NaAgGaAlO4 in I-4, I-4 order with 33% unlike pairs / HSE06 (remark: doubtful: it includes the strain energy of another functional's geometry) / E_rel (reference: I-4 ordering, 100% unlike pairs) -1.242 meV/atom